{"compound": "Zn2Se3O8", "space_group": "C2/c", "method": "r2SCAN with spin–orbit coupling", "valence spin splitting [meV]": 0.00, "valence spin splitting coefficient α [eV Å]": 0.00, "conduction spin splitting [meV]": 0.00, "conduction spin splitting coefficient α [eV Å]": 0.00}
{"compound": "BaClSTl", "space_group": "R3m", "method": "r2SCAN+rVV10 shifted to the HSE06 gap", "refractive index at 589 nm (across c)": 2.25, "refractive index at 589 nm (along c)": 2.21}